{"formula": "RbFeO2 (rubidium ferrite)", "sg": "P212121", "case": "transition: Néel", "xc": "r2SCAN+U fit to orders", "Curie-Weiss temperature from energy mapping [K]": -1387, "spin-wave bandwidth from exchange constants fitted to magnetic orderings [meV]": 135, "magnon velocity v_m by energy-mapping analysis [km/s]": 41.8}
{"formula": "manganese chromium chloride Mn2CrCl6", "sg": "Pnnm", "case": "transition: Néel", "xc": "r2SCAN+U fit to orders", "Curie-Weiss temperature from energy mapping [K]": -86, "spin-wave bandwidth from exchange constants fitted to magnetic orderings [meV]": 12, "magnon velocity v_m by energy-mapping analysis [km/s]": 4.8}